Computed values

crystal, case, theory, remark, stable charge with the Fermi level at the VBM of 4H-SiC [e], stable charge with the Fermi level at the CBM of 4H-SiC [e]
C interstitial near the nitrided SiO2/4H-SiC interface on the polar faces, "1.8 Å into the amorphous SiO2 from interface 1, the Si face, (0001), of 4H-SiC against nitrided SiO2, bonded to 1 C + 1 H at charge +2, bonded to 1 C + 2 Si at charge -2", TASK, one site in one model; shallow levels aren't counted; its rebonding leaves an atom further out short of a bond; the defect moves or rebonds away from this site, 2, 0.00